First-principles data

monoclinic ZrO2 in P21/c, F on O's site next to Si on Zr's site, charge -1, at a 4-fold site of O, C1 symmetry, atom: the defect's Si, with 3 O as neighbours by r²SCAN -> maximum eigenvalue of the atom's 3×3 on-site Hessian block (all other atoms frozen) 20.7 eV/Å², intermediate principal value of the onsite force-constant tensor Φii (all other atoms clamped) 18.4 eV/Å², on-site IFC (softest axis, other atoms fixed) 14.7 eV/Å²
dissociation of SiHF2⁻ into SiHF⁻ and F in the gas phase by ωB97M-V//ωB97X-D3(BJ) (remark: not checked against measurements) -> reaction energy for dissociation at 0 K 6.24 eV
amorphous SiO2 with 4.1×10¹⁴ OH/cm², tricarbonyl(2,3-dimethylbutadiene)ruthenium adsorbed on a full inhibitor layer of butylphosphonic acid (bound by BuPO3H2 + OH* → PC4H10O3* + H2O; 3.4 per nm²), less one molecule per cell,, 1.45 nm² supercell by ωB97M-V//r2SCAN+rVV10 (remark: not checked against measurements; one patch of a glass that a learned potential made; the slab has a lower form) -> molecular E_ads, negative for exothermic adsorption -0.93 eV
Ca-doped tetragonal (P42/nmc) ZrO2 with Ca on 3.12% of cation sites and compensating vacancies on 1.56% of O sites, -1% biaxial strain relative to the polar phase's (001) plane, lowest-energy orientation for this phase, one Zr31CaO63 SQS cell by r²SCAN (remark: not checked against measurements) -> ε∞ (mean) 5.01
amorphous Si3N4 surface with 4.3 NH2 and 4.3 NH groups per nm² after MoF6 reacts with N-H* to form N-MoF5* and release HF, H2 adsorbed, 1.16 nm² surface unit cell, gas-phase pressure of 10 Pa by transition-state theory on HSE06-D3(BJ)//r2SCAN+rVV10 (remark: not checked against measurements; one patch of a glass that a learned potential made; the precursor's own reaction is doubtful; the slab has a lower form) -> base-10 logarithm of the equilibrium fractional coverage of the intact adsorbate at 250 °C, without reactions -7.2
third transition state in the aqueous cleavage of the Si-N bond of Si(OH)2F-NHSiH3 (a cluster model of silicon nitride) by water, 3 further explicit waters, in pure water, associative path; at this point: H transfer by ωB97M-V/SMD//B3LYP-D4 -> Wiberg index of the scissile Si–N bond to the leaving group 0.60, IAO atomic charge at the Si centre 1.88 e, IAO charge on the leaving N -1.10 e
gas-phase reaction Ru(C2H5)Cp(CO) + Si(OH)(NH2)3 → RuH(OSi(NH2)3)(C2H5)Cp(CO), second reactant: a molecular model of a silanol on nitride; surface modeled: silicon nitride by PW6B95-D3(BJ)//ωB97X-D3(BJ) (remark: not checked against measurements) -> enthalpic barrier at 298 K from infinitely separated reactants along the singlet reaction path 87.7 kJ mol⁻¹
an O vacancy near the interface of SiO2 on Si0.75Ge0.25(001) strained to Si, 2.0 Å into the amorphous SiO2 from interface 1, total charge 0, reaction: Si-Si + H2O → Si-OH + H-Si by r2SCAN+rVV10 (remark: one path at one site in one model; not checked against measurements) -> EIS − E(site⁰) − E(H2O, gas) -0.40 eV, energy at the top of the minimum-energy path relative to the unreacted neutral site and isolated H2O 0.68 eV, relative energy of the final state (zero: separated neutral site and H2O gas molecule) -1.49 eV
the gas-phase dissociative ionization e⁻ + SiHBrI2 → SiHBrI⁺ + I + 2 e⁻ by PBE0-D3(BJ)//ωB97X-D3(BJ) (remark: not checked against measurements) -> reaction threshold energy from thermochemistry at 0 K 10.56 eV
amorphous multicomponent oxide with In, Ga and Zn cations in a mole ratio of 10:1:1, O atom (bonded to 3 In and 1 Ga; 2.61 Å from the defect) at an O vacancy (charge +2; the missing O was bonded to 3 In; nearest metals In at 1.9 Å, In at 2.2 Å, In at 2.6 Å, In at 3.5 Å and In at 3.7 Å) by r²SCAN (remark: not checked against measurements; a learned potential made the glass; the structure isn't a minimum in HSE06; includes a lasting rearrangement of the glass; without the cell's charged background, about 0.2 eV higher per unit of positive charge; with the core hole its sign may differ) -> initial-state O 1s core-level binding energy shift relative to the O average in the defect-free film 0.22 eV, ΔEB(O 1s, initial state) with respect to the same site in the defect-free cell 0.39 eV
PdSi in Pnma, randomly placed Si vacancies, 6.2 per 100 lattice sites, or 12% of the Si sites by GGA-PBEsol (remark: a cell changed shape, which a film might not allow) -> RMS atomic displacement from lattice sites 0.10 Å, largest principal strain against the perfect crystal at equal volume (in any cell, uncertain by up to 2 points) 5.5 %
Gd/Ta co-doped tetragonal ZrO2 (P42/nmc) with 3.12% Gd and 3.12% Ta on the cation sites, σ = 0, single SQS configuration, Zr30GdTaO64 by r2SCAN+rVV10 -> effective coordination number of gadolinium 7.7, average bond length of Gd 2.325 Å, effective coordination number of zirconium 6.7, average bond length of Zr 2.155 Å, effective coordination number of tantalum 4.4, average bond length of Ta 1.935 Å